Simulation summary

crystal; symmetry; case; theory; remark; result; experiment
SiH₄ on Rh(111) with 11.9 preadsorbed F atoms per nm²; -; supercell area of 1.01 nm²; optB88-vdW//rev-vdW-DF2; "the same calculation in rev-vdW-DF2 missed its lab check on clean surfaces; it may split as it lands"; adsorption energy (negative if bound) -0.92 eV; -
F diffusion along the Σ3 (110) twist grain boundary in bcc W; -; -; GGA-PBEsol; the same calculation in r2SCAN missed its lab check; segregation energy from its most stable site in bulk W (negative if bound) -0.97 eV; -
zinc-blende ZnS; No. 216; Zn-site P (P_Zn); HSE; the host's gap may be too narrow; "transition level above valence band (+3/+1) 0.90 eV; transition level below conduction band (+3/+1) 2.48 eV; transition level above valence band (+1/0) 1.91 eV; transition level below conduction band (+1/0) 1.47 eV; transition level above valence band (0/-1) 2.61 eV; transition level below conduction band (0/-1) 0.77 eV"; ZnS (phase not stated): defect level above the valence band 550 meV (for P, acceptor)
vitreous CaMgSi₂O₆; -; reaction Si-O + NH3 → Si-NH2 + H-O of one molecule with one Si-O bond, breaking one 1.7 Å bond, chosen for its low saddle-point energy, between an attacked Si with 5 O ligands and a leaving O linking 2 Si at an angle of 126°; r2SCAN on r2SCAN+rVV10 geometries; "not checked against measurements; a learned potential made the glass; other bonds change too; the search is unsure in glasses with a metal"; energy of the molecule beside the bond before it reacts (relative to the free gas and the empty glass) 0.74 eV; -
Ca at the Σ3 (110) twist grain boundary in bcc Mo; -; one solute atom per 0.84 nm²; r²SCAN; this method missed its lab check; segregation energy from a substitutional site in bulk Mo (negative if bound) (most stable site) -0.07 eV; -
vitreous SnO₂; -; one H2 molecule, most favorable site in one cell, center to nearest glass atom 1.91 Å before insertion, shortest contact after insertion 1.84 Å for H–O, no thermal motion; r2SCAN+rVV10; "a learned potential made the glass; for the intact gas, which may also react with the glass"; "harmonic wavenumber of the guest with the glass held still (highest mode) 4080 cm-1; harmonic wavenumber of the guest with the glass held still (2nd highest mode) 770 cm-1; harmonic wavenumber of the guest with the glass held still (3rd highest mode) 670 cm-1; harmonic wavenumber of the guest with the glass held still (4th highest mode) 550 cm-1; harmonic wavenumber of the guest with the glass held still (5th highest mode) 500 cm-1; harmonic wavenumber of the guest with the glass held still (6th highest mode) 390 cm-1"; -
HCOOH* dissociation to HCOO* and H* on Ir(111) with 1.9 preadsorbed methylcyclopentadienyl groups per nm²; -; supercell area of 1.61 nm²; rev-vdW-DF2; "this method missed its lab check on clean surfaces' barriers; any barrier to entering the layer is left out"; energy of the transition state relative to the gas-phase reactant -0.46 eV; -
Si-N cleavage reaction in the SiN_x wet etch by aqueous H₃PO₄ (model cluster SiF₃-NHSiH₃); -; associative alternative to the lowest reaction path identified, at 1 M etchant with 4 more explicit waters; LC-ωPBE-D3(BJ)/SMD//B3LYP-D4; "this method missed its lab check; rough, as a constrained structure stands in for a saddle; ωB97M-V's Si-N barriers are far below those from measured etch rates"; Gibbs energy barrier at 25 °C (largest rise from the reactants or any minimum reached first) 65.6 kJ/mol; -
pristine (110) facet of InP; -; "reaction In(CH3)3(g) → In(CH3)2* + CH3* (dissociative adsorption; In(CH3)2 goes to the P atom and CH3 to the In atom) at two bonded surface atoms (bare In and bare P), cell area 1.47 nm²"; r2SCAN+rVV10; "other bonds change too; charges from the smooth valence density"; total Bader charge of the atoms that came from the gas (at the transition state) -0.04 e; -
α-cristobalite SiO₂(101) surface with 4.9 single silanol groups per nm²; -; "O atom (in CHFeO2; bonded to C and Fe; accepting an H bond from O; one of 2 alike) of the adsorbed product of the step O-Fe(C5H5)* + HCOOH → O-Fe(O2CH)* + CpH (earlier: FeCp2 binds at O-H and loses Cp as CpH), coverage 0.61 × 10¹⁴ cm⁻²"; r2SCAN ΔSCF on r2SCAN+rVV10 geometries; "its lab check passed, but had no case like this; the product may have lower forms"; initial-state part of the O 1s shift (relative to the substrate's own line) 0.08 eV; -
dissociation of adsorbed SiClF₃ into adsorbed SiClF₂ and F on the Co/Si-terminated CoSi₂(110) surface; -; -; optB88-vdW//rev-vdW-DF2; not checked against measurements; reaction energy (each species adsorbed separately) -0.44 eV; -
La₃Cd₂As₆; No. 12; r2SCAN-relaxed structure, b < c < a; LAK + Boltzmann transport with a constant relaxation time; "the same calculation in r2SCAN missed its lab check on Hall coefficients for a constant mean free path; the mean Hall coefficient's sign depends on the scattering that is assumed; so anisotropic that a polycrystal's value can lie far from the mean; numerically unsure, as it hardly conducts in one direction"; ordinary weak-field Hall coefficient at 295 K (negative if electron-like) (averaged over directions) 6.77 ×10⁻¹⁰ m³/C; -